Calculated properties

When an O vacancy in amorphous Ga-Sn oxide (Ga:Sn = 1:1) (mean over sites) is calculated with DD-PBE0 (remark: a learned potential made the glass; leaves out levels buried in the valence band, so may be too shallow; some of its traps are shallow in r2SCAN, and may ionise in a larger cell), the E$_{KS}$ − E$_{CBM}$ for the filled defect level, q = 0 is -2.58 eV.
When H at an interstitial site in amorphous In-W-Zn oxide (In:W:Zn = 3:1:2 at. ratio) (average over sites) is calculated with r2SCAN (remark: a learned potential made the glass; not checked against measurements; leaves out levels buried in the valence band, so may be too shallow), the occupied KS defect state energy referenced to the conduction-band minimum in the -1 charge state, as OH beside two trapped electrons is -0.92 eV.
When vacant O site in amorphous In–Ga–Mg oxide (In:Ga:Mg = 1:1:1) (average over sites) is calculated with HSE06 (remark: a learned potential made the glass; probably too shallow; leaves out levels buried in the valence band, so may be too shallow), the E$_{KS}$ − E$_{CBM}$ for the filled defect level, q = 0 is -1.67 eV.
We ran r2SCAN on single hydrogen atom at an oxygen vacancy site in amorphous In-Al-Zn oxide, cation ratio In:Al:Zn = 3:1:2 (average over sites) (remark: a learned potential made the glass; not checked against measurements; leaves out levels buried in the valence band, so may be too shallow; some of its traps are shallow in r2SCAN, and may ionise in a larger cell) and found that its E$_{KS}$ − E$_{CBM}$ for the filled defect level, q = -1 is -0.21 eV.
We ran HSE06 (relaxed in HSE06) on H at an interstitial site in amorphous In-Sn-Zn oxide (In:Sn:Zn = 3:1:2 at. ratio) (average over sites) (remark: a learned potential made the glass; not checked against measurements; leaves out levels buried in the valence band, so may be too shallow; some of its traps are shallow in r2SCAN, and may ionise in a larger cell) and found that its occupied KS defect state energy referenced to the conduction-band minimum in the -1 charge state, as OH beside two trapped electrons is -0.83 eV.